## Sc3Si5 (No. 189)
r2SCAN+rVV10 results
average volume per atom: 16.6 Å3/atom

## Mn2ErB6 (No. 71)
r²SCAN results
remark: 4f moments left out
magnetic moment per atom: 0.00 μ_B/atom

## Sn3WO6 (C2/c)
G0W0 from r2SCAN results
G₀W₀ onset energy for fast impact ionization by hot electrons: 6.4 eV
one-shot GW band gap adopted for the impact-ionization rate calculation: 3.21 eV
onset energy of fast impact ionization for holes (G0W0): 5.9 eV
one-shot GW lifetime of electrons 15 eV above the bottom of the conduction band: 0.75 fs

## ordered CdSn0.5Si0.5As2 (No. 82)
TASK results
computed offset of the lowest direct gap above the band gap from the TASK meta-GGA: 0.00 eV

## scheelite YLiF4, temperature: 300, grain: 20, mass of: Li, mass: 1.0
Boltzmann equation in r2SCAN, with Li's mass set to 1 results
share of κ_lat due to interband phonon tunnelling at 300 K (r2SCAN, Boltzmann equation, mass substitution on one element): 5.23 %
4-phonon to total scattering rate ratio τ_4ph⁻¹/τ_tot⁻¹ for heat-carrying modes with one element's mass rescaled (phonon BTE, r2SCAN, 300 K): 6.7 %
phonon MFP at 50% κ_L accumulation at 300 K from the r2SCAN BTE with the atomic mass of one element modified: 43.4 nm
r2SCAN phonon thermal conductivity in the a direction at 300 K from Boltzmann transport theory with one element's mass artificially altered: 5.93 W/(m·K)
κ_L along b at 300 K (r2SCAN, phonon BTE, modified mass for one element): 5.93 W/(m·K)
κ_ph ∥ c (300 K, phonon BTE, DFT-r2SCAN, modified mass for one element): 7.45 W/(m·K)

## CuSi2P3 (No. 9)
r²SCAN results
κ_lat along the a axis at 300 K from the phonon Boltzmann equation in r2SCAN: 26.05 W/(m·K)
BTE-calculated b-direction phonon thermal conductivity κ_ph at 300 K in r2SCAN: 22.62 W/(m·K)
κ_L along c at 300 K (r2SCAN-BTE): 24.69 W/(m·K)
MFP below which phonons contribute 50% of κ_lat at 300 K (r²SCAN, BTE): 512.6 nm
isotopically pure average lattice thermal conductivity at 300 K (r2SCAN, BTE): 24.84 W/(m·K)
relative weight of four-phonon processes in the scattering of heat-conducting phonons at 300 K (r2SCAN Boltzmann transport): 4.7 %

## Al2Te2Se (No. 9)
HSE results
computed minimum direct band gap: 2.93 eV
computed E_gap with SO coupling: 2.70 eV

## Sb2TeS2(0001) surface (No. 166)
r2SCAN+rVV10 results
ionization potential: 6.04 eV

## InBaO3(221) surface (No. 221)
r²SCAN results
surface energy σ: 0.85 J/m²

## beta-TaON, temperature: 300, mass of: Ta, mass: 92.9
Boltzmann equation in the hybrid HSE06, with Ta's mass set to 92.9 results
⟨κ_l⟩ (300 K, BTE, HSE06, one element assigned a different mass): 25.94 W/(m·K)
lattice thermal conductivity along the most conductive direction at 300 K from the Boltzmann transport equation (HSE06, atomic mass of one element changed): 26.95 W/(m·K)
HSE06 Boltzmann-transport lattice thermal conductivity κ_l along the poorest-conducting direction at 300 K after mass substitution on one element: 24.64 W/(m·K)
HSE06 BTE anisotropy factor of κ_lat (max/min over directions) at T = 300 K with the mass of one atomic species changed: 1.09
directionally averaged lattice thermal conductivity of the isotopically pure crystal at 300 K from the Boltzmann transport equation using HSE06, with an altered atomic mass for one element: 25.96 W/(m·K)
phonon ⟨Γ/ω⟩ at 300 K (HSE06, BTE, modified mass for one element): 0.87 %

## ferroelectric orthorhombic HfO2
PBE0, of the electrons alone, at long wavelengths results
optical birefringence: 0.046
index of refraction: 2.097
observed: HfO2 (phase not stated): refractive index 2.08 (at 480 nm)

## Mn2Sn3O8 (C2/m)
r2SCAN+U results
density: 5.83 g cm⁻³
formation energy with respect to competing phases: 57 meV/atom

## Ga4HgSb4Te (No. 160)
r²SCAN results
average volume per atom: 30.0 Å3/atom

## CoP2O6 (No. 15)
r2SCAN+U results
computed VBM–CBM gap: 3.68 eV

## Ge2Te3 (No. 15)
r²SCAN results
K_0: 10 GPa

## pyroxene-type GaBiO3
r2SCAN+rVV10 results
splitting between the lowest and next conduction bands at the conduction band minimum: 1.86 eV
smallest energy separation to the next band among states near the valence band maximum: 0.09 eV
lowest hole effective mass in any crystal direction: 1.33 m_e
maximum eigenvalue of the hole effective-mass tensor: 1.92 m_e
abs(E_v↑ − E_v↓): 0.00 eV
energy separation to the next band at the valence band maximum: 0.56 eV